First-principles data

AlTa4Se8 in F-43m; r²SCAN, with independent particles; film's extinction coefficient k at 193 nm: 2.66; film's refractive index n at 193 nm: 2.37; thickness for an optical density of 3 at 193 nm: 39 nm
Rb3Y2ScSe3S3 in Cm; r²SCAN with the gap of HSE06, with independent particles; film's extinction coefficient k at 193 nm: 1.22; film's refractive index n at 193 nm: 2.32